First-principles data

Q: What does DFT-HSE06 give for In substituting for Mo (next to 6 Se) in Mo2SSe3 in P3m1 (under -0.75% of biaxial strain in the (0001) plane, 12.5% In) (remark: doubtful: the step to a band edge, which was taken from another method's bands, may not hold here)?
A: The calculated electronic gap between occupied and empty levels is 0.000 eV.

Q: What does r2SCAN+rVV10 give for a neutral Mo-on-W antisite (next to 2 Se, 4 Te and 2 W) in W3MoSe4Te4 in Pm (24-atom cell)?
A: The calculated electronic gap between occupied and empty levels is 0.000 eV.

Q: What does rev-vdW-DF2 give for Fe substituting for Mo in WMoSe4 in P-6m2 (1 in 4)?
A: The calculated electronic gap between occupied and empty levels is 0.000 eV.

Task: estimate the PBE0 result for B substituting for C in zinc-blende tin carbide (25% B doping).
Answer: calculated electronic gap between occupied and empty levels 0.000 eV

Task: estimate the DFT (LDA) result for Pb substituting for Al (site 1 of 2) in InAl$_{2}$As$_{3}$ in P3m1, #156 (biaxial ε$_{∥}$ = -1% in (0001) ({111} in cubic indices), 1/8 substitution).
Answer: calculated electronic gap between occupied and empty levels 0.000 eV

Q: What does r2SCAN+rVV10 give for a neutral P vacancy defect in CuAu-type InGaP$_{2}$ (supercell size: 32 atoms)?
A: The calculated electronic gap between occupied and empty levels is 0.000 eV.

Task: estimate the DFT (LDA) result for InGaAs2 in P3m1.
Answer: calculated electronic gap between occupied and empty levels 0.000 eV

Task: estimate the DFT-PBEsol result for antiperovskite Y$_{3}$InC.
Answer: calculated electronic gap between occupied and empty levels 0.000 eV

Task: estimate the DFT-PBEsol result for a two-dimensional structure of GeSSe.
Answer: calculated electronic gap between occupied and empty levels 0.037 eV

Q: What does DFT-PBEsol give for a neutral Cd-on-Te antisite (site 1 of 6) in PbCdTe$_{2}$ in P1, #1 (supercell size: 24 atoms)?
A: The calculated electronic gap between occupied and empty levels is 0.000 eV.

Task: estimate the AM05 result for Ge$_{5}$Si$_{3}$ in Cm, #8.
Answer: calculated electronic gap between occupied and empty levels 0.048 eV

Q: What does mBJ give for a neutral Si vacancy defect in Mg$_{2}$SnSiN$_{4}$ in I$\bar{4}$, #82 (supercell size: 32 atoms)?
A: The calculated electronic gap between occupied and empty levels is 2.178 eV.

Q: What does DFT-PBE give for a neutral Hg-on-Zn antisite in HgZn$_{2}$Sn$_{3}$P$_{6}$ in P$\bar{4}$m2, #115 (supercell size: 24 atoms)?
A: The calculated electronic gap between occupied and empty levels is 0.000 eV.

Q: What does SCAN give for C substituting for N (site 5 of 6) in ScInN$_{2}$ in Pmm2, #25 (16.7% C doping) (remark: doubtful: the moment doesn't fit the electron count, so bands are partly filled on this k-mesh)?
A: The calculated electronic gap between occupied and empty levels is 0.000 eV.

Q: What does DFT-HSE06 give for a neutral P vacancy (site 2 of 2) in In5P3As2 in Cm (30-atom cell)?
A: The calculated electronic gap between occupied and empty levels is 0.000 eV.

Task: estimate the DFT-PBEsol result for B substituting for Si in BeSiP$_{2}$ in R3m, #160 (25% B doping).
Answer: calculated electronic gap between occupied and empty levels 0.000 eV

Q: What does PBE+D3(BJ) give for Sb substituting for Se in Cd$_{2}$SSe in R3m, #160 (25% Sb doping)?
A: The calculated electronic gap between occupied and empty levels is 0.000 eV.

Task: estimate the PBE+D3(BJ) result for P substituting for S (site 2 of 3) in WMo$_{3}$S$_{3}$Se$_{5}$ in P3m1, #156 (on 1 of 9 sublattice sites).
Answer: calculated electronic gap between occupied and empty levels 0.000 eV

Q: What does DFT-HSE06 give for In substituting for Zn in HgZnSeTe in R3m, #160 (on 1 of 7 sublattice sites)?
A: The calculated electronic gap between occupied and empty levels is 0.000 eV and the largest single-site spin moment (m$_{max}$) is 0.090 μ_B.

Task: estimate the DFT-r2SCAN result for a neutral Te vacancy defect in Pb$_{4}$TeSe$_{3}$ in Pm$\bar{3}$m, #221 (supercell size: 32 atoms).
Answer: calculated electronic gap between occupied and empty levels 0.000 eV

Q: What does PBE0@PBE give for N substituting for O (site 2 of 3) in tantalum(V) oxide (Ta$_{2}$O$_{5}$) in Cmmm, #65 (5% N doping)?
A: The calculated electronic gap between occupied and empty levels is 2.867 eV, the net spin magnetization integrated over the cell is 1 μ_B and the largest single-site spin moment (m$_{max}$) is 0.243 μ_B.

Q: What does optB86b-vdW give for Sb substituting for Se (next to 2 Hf and 1 Zr) in HfZrS$_{2}$Se$_{2}$ in Pm, #6 (on 1 of 8 sublattice sites)?
A: The calculated electronic gap between occupied and empty levels is 0.000 eV.

Q: What does DFT-PBE give for Ga substituting for Zn (site 2 of 5) in Cd2Zn5STe6 in R3m (20% Ga)?
A: The calculated electronic gap between occupied and empty levels is 0.000 eV.

Q: What does DFT-PBE give for a neutral S vacancy in ReSTe in I-4m2 (24-atom cell)?
A: The calculated electronic gap between occupied and empty levels is 0.000 eV.

Q: What does PBEsol+D3(BJ) give for Ge substituting for Al (site 1 of 5) in InAl$_{5}$N$_{6}$ in P3m1, #156 (20% Ge doping)?
A: The calculated electronic gap between occupied and empty levels is 0.000 eV.

Task: estimate the PBE0 result for N substituting for O (site 2 of 2) in CrAlO2Cl2 in Pmm2 (25% N).
Answer: calculated electronic gap between occupied and empty levels 2.212 eV, net spin magnetization integrated over the cell 5 μ_B and largest single-site spin moment (m$_{max}$) 2.724 μ_B

Task: estimate the HSEsol result for iodine substituting for sulfur (site 1 of 2) in Cd₃SSeTe in P3m1 (25% I-doped) (remark: doubtful: the moment doesn't fit the electron count, so bands are partly filled on this k-mesh).
Answer: calculated electronic gap between occupied and empty levels 0.000 eV, net spin magnetization integrated over the cell 0.556 μ_B and largest single-site spin moment (m$_{max}$) 0.137 μ_B

Task: estimate the DFT-PBE result for Pb substituting for Al in AlSb in P3m1 (1 in 18).
Answer: calculated electronic gap between occupied and empty levels 0.000 eV

Task: estimate the rVV10 result for a neutral S-on-Sb antisite in MnSbS$_{3}$ in R$\bar{3}$, #148 (supercell size: 30 atoms).
Answer: calculated electronic gap between occupied and empty levels 0.000 eV

Task: estimate the DFT-r2SCAN result for Sn substituting for Bi in beta-bismuth tetratitanate (on 1 of 4 sublattice sites).
Answer: calculated electronic gap between occupied and empty levels 0.852 eV

Q: What does DFT (LDA) give for In$_{3}$GaTe$_{2}$Se$_{2}$ in P3m1, #156?
A: The calculated electronic gap between occupied and empty levels is 0.163 eV.

Q: What does WC give for Al substituting for In (4-fold site) in TlSe-type indium monotelluride (25% Al doping)?
A: The calculated electronic gap between occupied and empty levels is 0.035 eV.